DFT results

According to transition-state theory on optB88-vdW//r2SCAN+rVV10, the reaction TiBr4 → TiBr3* + Br* on clean Ru(0001) (10 Pa gas pressure, 1.01 nm² cell) (remark: r2SCAN+rVV10 missed its lab check on sticking probabilities; a higher saddle may lie on the way; other bonds change too; the adsorbed molecule has a nearly broken bond) has an Arrhenius activation energy referenced to the adsorbed state at 250 °C of 0.05 eV, a log10 of the forward rate constant from the adsorbed state (s⁻¹) at 250 °C of 12.1 and a log10 of the forward rate per site in s⁻¹ at 250 °C, ignoring the reverse reaction of 4.1.
At the ωB97M(2)//PBE0-D3(BJ) level, the gas-phase reaction CF2Cl2 → CF2Cl + Cl shows a BDE_298 of 339.8 kJ/mol.
According to rev-vdW-DF2, outward diffusion of N at the Si-terminated NiSi2(111) surface (2.0 N atoms/nm², from its most stable site up to 2.58 Å deep to that on the surface) (remark: not checked against measurements; a whole plane shifted sideways, so it may depend on the slab's size) has an overall activation barrier E$_a$ (not ZPE-corrected) of 0.73 eV, a zero-point energy correction to the barrier of -0.03 eV and a frequency prefactor evaluated at 300 °C of 8.4e+12 s⁻¹.
According to ωB97X-D3(BJ), the reactant complex of the gas-phase oxidative addition CoCp(CO) + H2O → CoHCp(OH)(CO) (S = 1) has an entropy minus the summed entropies of the isolated reactants, all at 1 bar and 298 K of -116.5 J/(mol K), a Σq_Hirshfeld (atoms of reactant 1) of -0.17 e and a total spin population on the atoms of the first reactant of 1.95.
At the RPBE//rev-vdW-DF2 level, the reaction Ir(acac)* + H* → Ir* + Hacac* on Si-terminated IrSi(011) (axes b < a < c) (Hacac: acetylacetone (enol), acac: acetylacetonate) shows an activation barrier from reactants adsorbed at infinite separation of 1.48 eV.
At the DFT-LDA level, tetragonal ZrO$_2$:Y,Nb (P42/nmc, 6.25% Y and 6.25% Nb relative to all cations) (film constrained in plane to the (001) net of the polar phase, biaxially strained by 0%, own lowest-energy orientation, alloy modeled by one Zr$_{28}$Y$_2$Nb$_2$O$_{64}$ SQS) (remark: the same calculation in r2SCAN+rVV10 missed its lab check) shows an energy above the polar Pca2_1 film of 10.1 meV per formula unit.
At the HSE06 hybrid DFT level, O vacancy in the vicinity of the a-InGaZnO$_4$/a-Al$_2$O$_3$ interface (4.2 Å deep in the a-Al$_2$O$_3$ layer measured from interface 2, bonded to 3 Al) (remark: one site in one model) shows a net spin magnetic moment in charge state +1 of 1 μ_B, a minimum Al–Al distance across the vacancy (q = +1) of 2.99 Å and a Hirshfeld spin population of the most spin-polarized atom, Al, charge state +1 of 0.45 μ_B.
According to DFT-LDA, ZrO$_2$ (polar orthorhombic, No. 29) doped with Sr and W on 3.12% and 3.12% of the cation sites respectively (mechanically free, single Zr$_{30}$SrWO$_{64}$ SQS, monodomain, long axis as 1, polarization as 3, sign of P taken from the fluorite reference) (remark: not checked against measurements) has an elastic modulus C11 of 373 GPa, an elastic modulus C22 of 378 GPa, an elastic modulus C33 of 351 GPa, an elastic modulus C23 of 130 GPa, an elastic modulus C13 of 120 GPa and an elastic modulus C12 of 155 GPa.
According to HSE06 hybrid DFT, a Si dangling bond (backed by three Si) near the interface of HfO2/SiO2 on Si(001) (model 2) (interface 4 (lower Si(001) face in contact with SiO$_2$), 0.6 Å into the Si) (remark: one site in one model) has a net spin magnetic moment in charge state +1 of 0.00 μ_B, a distance from the Si atom to its nearest bonded neighbour, Si, charge state +1 of 2.299 Å and a partial charge of the silicon atom from intrinsic atomic orbitals, charge state +1 of 0.24 e.
At the HSE06 ΔSCF on r2SCAN geometries level, an In atom (with a share of the trapped electrons; neighbours O at 2.12, 2.14, 2.19, 2.36 and 2.64 Å; nearest metal In at 2.84 Å; 1.74 Å from the defect) at an O vacancy (charge 0; the missing O was bonded to 2 In and 1 Ga; nearest metals In at 1.7 Å, In at 1.7 Å, Ga at 2.6 Å, Ga at 3.1 Å and Ga at 3.3 Å) in amorphous ternary oxide containing indium and gallium in a mole ratio of 2 to 1 (remark: not checked against measurements; a learned potential made the glass; it may ionize in a larger cell) shows a core-electron binding energy shift ΔCEBE of In 3d from the In mean in the defect-free film of -0.77 eV.
According to r2SCAN ΔSCF on HSE06 geometries, a Zr atom (bonded to 7 O at 2.04 to 2.31 Å; 2.9 Å from the defect's centre; 3.1 Å into the amorphous ZrO2 from the interface) at an O vacancy (charge +1; spin moment 1 μB; 1.7 Å into the amorphous ZrO2 from the interface) in a stack of a-ZrO$_2$-coated a-Al$_2$O$_3$ (remark: atoms' shifts narrowly missed their lab check; one small model of the interface; the mean of any spin-split line; includes a wider rearrangement of the stack; the carrier is trapped on other atoms nearby; includes a move of the unpaired electrons, which photoemission may not show) has a ΔE$_B$(Zr 3d) referenced to the average line position inside the a-ZrO$_2$ layer without the defect of -0.42 eV.
At the scalar-relativistic LDA level, a neutral Na atom interacting with a neutral Pd atom in vacuum (lowest-lying state found, classical elastic scattering, repulsive part of the interaction, vs. relative kinetic energy) (remark: not checked against measurements) shows a cross section for momentum transfer at an energy of 100 eV of 3.37 Å², a cross section for momentum transfer at an energy of 300 eV of 2.00 Å², a cross section for momentum transfer at an energy of 1000 eV of 0.995 Å² and a cross section for momentum transfer at an energy of 3000 eV of 0.472 Å².
According to RPBE//rev-vdW-DF2, CH$_3$* on TiSi$_2$(131) (C54 phase, Si/Ti termination, cell with a < b < c) (remark: the same calculation in rev-vdW-DF2 missed its lab check) has an adsorption energy ΔE$_{ads}$ (exothermic negative) of -1.80 eV and a formation energy w.r.t. CH$_4$(g) + H$_2$(g) of 0.57 eV.
According to r2SCAN + T-matrix and Boltzmann transport, a Sn-on-In substitution in indium gallium zinc oxide (space group R3m, no. 160) (ordered approximant, 1e20 defects/cc, each with charge +1, excl. free-carrier scattering, directional avg.) (remark: this method missed its lab check on dopants that give free carriers; the defect's scattering is probably a little low; the real, disordered material conducts heat much less well) has a LTC at 300 K with a 20 nm boundary MFP of 5.62 W/m·K, a LTC at 300 K with a 100 nm boundary MFP of 10.1 W/m·K and a LTC at 300 K with a 1000 nm boundary MFP of 17.2 W/m·K.
At the DD-PBE0 on HSE06 geometries level, N on Si's site in β-Si3N4 (space group P63/m) (charge 0, spin 1/2, about C1 symmetry, nucleus: Si with 4 N at 1.71 to 1.85 Å, 2.99 Å from the atom with the most spin) shows a spin density integrated over the atom's Voronoi cell of 0.010 electrons.
According to harmonic transition-state theory on RPBE//rev-vdW-DF2, the reaction MoO2(CH3)Br* + H* → MoO2Br* + CH4* on Mo(321) (remark: only an estimate, as no saddle converged) has a log10 of the forward rate constant in site⁻¹ s⁻¹ at 200 °C and unit coverages of -1.9, a log10 of the forward rate constant in site⁻¹ s⁻¹ at 300 °C and unit coverages of 0.7, a log10 of the forward rate constant in site⁻¹ s⁻¹ at 400 °C and unit coverages of 2.5 and a log10 of the reverse rate coefficient in s⁻¹ per surface site at 300 °C, for unit coverages of the reacting species of -0.6.